Simulation summary

When the (10-10) surface of UPtGa [P-62m] is calculated with r2SCAN, the surface energy σ is 1.48 J/m^2.